Computed values

1. hydroxylated α-quartz SiO<sub>2</sub>(0001) (9.7 geminal silanols/nm²), etch step (*O)Si(OH)3 + H2O(g) → *OH + Si(OH)4(g) (H2O breaking the last Si-O back bond; once the site has reacted with 1 H2O), 1.44 nm² supercell: HSE06-D3(BJ)//r²SCAN+rVV10 (remark: not checked against measurements) reactant adsorption energy (negative if bound) -0.65 eV, ΔE<sub>rxn</sub> with reactants and products at infinite separation 1.11 eV, reaction energy E<sub>rxn</sub> (separated reactants to separated products, best of the sites sampled) 0.84 eV, ΔE<sub>rxn</sub> from isolated reactants to adsorbed products (before desorption) -0.31 eV
2. Si<sub>0.5</sub>Ge<sub>0.5</sub>(100)-(2×1) with one H per dimer atom, etch step (*Ge)2(*SiH)GeF + HF(g) → (*Ge)(*SiH)GeF2 + *GeH (HF breaking the Ge-Ge back bond), surface unit cell of 1.22 nm²: r²SCAN+rVV10 (remark: not checked against measurements; one random arrangement of the alloy) adsorption energy before reaction (negative if bound) -0.55 eV, product energy with respect to the separated reactants -0.07 eV
3. Si(100)-(2×1):H with one H per dimer atom, etch step (*Si)2(*SiH)CH + HCl(g) → (*Si)2CH2 + *SiHCl (HCl breaking the C-Si dimer bond; C in place of the reacting Si atom), 1.18 nm² supercell: RPBE//r²SCAN+rVV10 (remark: not checked against measurements) reactant adsorption energy (negative if bound) 0.11 eV, energy of reaction (infinitely separated reactants to product) -1.32 eV
4. Ge(100)-(2×1):SH,H with one SH and one H per dimer and the SH groups aligned along one side of the row, reaction S-H* + SiMe3(NMe2) → S-SiMe3* + HNMe2 (first ligand exchange), surface cell area 1.28 nm²: RPBE//r²SCAN+rVV10 (remark: not checked against measurements) adsorption energy before reaction (negative if bound) 0.27 eV, energy of the separated products relative to the separated reactants -0.12 eV, energy of reaction from isolated reactants to adsorbed products, before any product desorbs -0.05 eV, ΔE<sub>des</sub> of the gaseous product -0.07 eV
5. otherwise H-passivated 4H-SiC(0001) surface with bilayer-high steps, reaction SiCl3CH3(g) → SiCl2CH3* + Cl* (dissociative adsorption) at two neighbouring atoms of a step's edge (bare C and bare C), surface cell area 2.62 nm²: RPBE//r²SCAN+rVV10 (remark: not checked against measurements) adsorption energy before reaction (negative if bound) 0.24 eV, E<sub>rxn</sub> (product vs. separated reactants) 0.35 eV
6. β-Si3N4(0001) with 6.0 NH2 and 6.0 NH per nm², reaction N-SiH2(NEt2)* + N → N-SiH2(NEtCHMe)* + NH (hydrogen abstraction by a radical; following N-H* + SiH2(NEt2)2 → N-SiH2(NEt2)* + HNEt2; the grafted Si is bonded to one NH of the surface), 1.50 nm² cell: r²SCAN+rVV10 (remark: not checked against measurements; no other adsorption site was searched) reactant adsorption energy (negative if bound) -0.02 eV